Calculated properties

According to r2SCAN+rVV10, Pnma Ni2Si(001) on Ia-3 In2O3(110) has a shortest interatomic distance across the interface of 1.66 Å and an interface dipole of 1.14 eV.
According to r2SCAN, crystalline NbTiN2 on amorphous ZrO2 with 4.5 O/nm² between them (remark: a learned potential made the glass; this method failed its lab check) has an effective gate work function φ$_m$,eff of 4.680 eV.
According to r2SCAN+rVV10, the K$_2$O(110) (Fm$\bar{3}$m)/InGaO$_3$(10$\bar{1}$2) (P6$_3$/mmc) interface has a work of separation per unit area of 1.07 J/m², a shortest interatomic distance across the interface of 2.03 Å and an interface dipole of -3.19 eV.
At the r2SCAN with hybrid band edges level, amorphous Hf$_{0.6}$La$_{0.4}$O$_{1.8}$ on GaN (remark: a learned potential made the glass; this method failed a lab check: barrier for electrons) shows a conduction band offset (CBO, Hf$_{0.6}$La$_{0.4}$O$_{1.8}$ relative to GaN) of 1.727 eV.
In the lab, the interface of Si with La2O3 shows a valence band offset of 3 eV (in size, film, XPS) and a conduction band offset of 2.3 eV (La2O3's edge is the higher, film, XPS). At the r2SCAN+rVV10 with HSE06 band edges level, Fd-3m Si(111) on P-3m1 La2O3(0001) shows a VBO (Si relative to La$_2$O$_3$) of 3.61 eV and a CBO (Si relative to La$_2$O$_3$) of -0.55 eV.
At the r2SCAN+rVV10 level, the Ni$_2$In$_3$(01$\bar{1}$1) (P$\bar{3}$m1)/La$_2$BiO$_2$(103) (I4/mmm) interface shows a work of separation per unit area of 1.04 J/m², a shortest interatomic distance across the interface of 1.98 Å and a contact potential difference V$_{CPD}$ of 0.73 eV.
At the r2SCAN level, amorphous Be$_{0.8}$Al$_{0.2}$O$_{1.1}$ on GaN (remark: a learned potential made the glass) shows a dielectric film density of 2.464 g/cm3 and an ε$_∞$ of the gate dielectric of 2.612.
At the r2SCAN+rVV10 with HSE06 band edges level, Fm-3m NbN(100) on R-3m B6As(10-11) (remark: this method failed a lab check: a barrier's change between two metals on one substrate) shows an n-type Schottky barrier height of 1.59 eV and a p-type Schottky barrier height of 1.80 eV.
According to r2SCAN+rVV10, Cd(0001) on TaC(001) (rock salt structure) has an interface separation energy of 1.14 J/m², a work of adhesion (limited to the metal's work of cohesion) of 0.92 J/m², a contact angle of 0 ° and an interfacial distance of 2.79 Å.
At the HSE06+SOC level, MgS/Hg0.0625Zn0.1875Cd0.75S on GaAs(001) shows a CBO (Hg$_{0.0625}$Zn$_{0.1875}$Cd$_{0.75}$S relative to MgS) of -1.478 eV, a VBO (MgS relative to Hg$_{0.0625}$Zn$_{0.1875}$Cd$_{0.75}$S) of -0.967 eV, a calculated band gap E$_g$ of MgS of 4.534 eV and a calculated band gap E$_g$ of Hg$_{0.0625}$Zn$_{0.1875}$Cd$_{0.75}$S of 2.089 eV.
According to r2SCAN+rVV10 with HSE06 band edges, Pd(110) (Fm$\bar{3}$m)/YScO$_3$(100) (Pnma) (remark: this method failed a lab check: a barrier's change between two metals on one substrate) has an n-type Schottky barrier height of 3.26 eV and a p-type Schottky barrier height of 3.05 eV.
At the r2SCAN level, the interface between Ta$_3$Pb and amorphous Al$_2$O$_3$ (remark: a learned potential made the glass) shows a work function Φ of the detached electrode of 4.261 eV and an ideal work of separation with unrelaxed surfaces of 0.594 J/m².
At the r2SCAN level, a Li/AlSb(110) Schottky junction shows an interfacial energy of -2.23 J/m².
According to r2SCAN with HSE06 band edges, the interface between PtSr and amorphous HfO$_2$ (remark: a learned potential made the glass; doubtful) has a p-type Schottky barrier height of 4.43 eV.
At the HSE06+SOC level, InAs/In$_{0.125}$Al$_{0.875}$As$_{0.25}$Sb$_{0.75}$, strained to GaSb (001) shows a CBO (In$_{0.125}$Al$_{0.875}$As$_{0.25}$Sb$_{0.75}$ relative to InAs) of 1.299 eV, a VBO (InAs relative to In$_{0.125}$Al$_{0.875}$As$_{0.25}$Sb$_{0.75}$) of -0.151 eV, a calculated band gap E$_g$ of InAs of 0.263 eV and a calculated band gap E$_g$ of In$_{0.125}$Al$_{0.875}$As$_{0.25}$Sb$_{0.75}$ of 1.410 eV.
At the r2SCAN+rVV10 level, the MnSb(10$\bar{1}$0) (P6$_3$/mmc)/GdScO$_3$(001) (Pnma) interface shows a shortest interatomic distance across the interface of 1.98 Å and an interface dipole of 1.17 eV.